Calculated properties

| compound | system | method | remark | elastic constant C11 [GPa] | elastic constant C12 [GPa] | elastic constant C13 [GPa] | elastic constant C33 [GPa] | elastic constant C44 [GPa] |
|---|---|---|---|---|---|---|---|---|
| wurtzite-type ZnO containing Ce at 2.08% of cation sites and charge-balancing cation vacancies at 2.08% of cation sites | zero external stress, random alloy modelled by one Zn46CeO48 SQS, no domain walls | r2SCAN+rVV10 | not checked against measurements | 187 | 117 | 104 | 210 | 32 |